| compound | system | theory | remark | initial-state O 1s binding-energy shift (relative to its element's mean in the defect-free film) [eV] | initial-state O 1s binding-energy shift (relative to the same atom without the defect) [eV] |
|---|---|---|---|---|---|
| amorphous InGaZnO4 (cooled at 270 K/ps) | O atom (bonded to 2 In and 1 Zn; 3.78 Å from the defect) at interstitial H (charge +1; as a hydroxyl; nearest metals Ga at 2.3 Å, Zn at 2.5 Å, Zn at 2.6 Å, Ga at 2.6 Å and Zn at 2.8 Å) | r2SCAN meta-GGA | not checked against measurements; a learned potential made the glass; includes a lasting rearrangement of the glass; without the cell's charged background, about 0.2 eV higher per unit of positive charge; with the core hole its sign may differ | -0.39 | 0.01 |